DFT results

When an O atom (bonded to 2 In and 1 Ga; 3.58 Å from the defect) at interstitial H (charge +1; as a hydroxyl; nearest metals In at 2.6 Å, In at 2.6 Å, In at 2.9 Å, Ga at 3.1 Å and In at 3.1 Å) in low-density a-InGaZnO4 model with ρ = 5.24 g·cm⁻³ is calculated with HSE06 on r2SCAN geometries (remark: such values missed their lab check; a learned potential made the glass), the ¹⁷O C_Q is 3.03 MHz.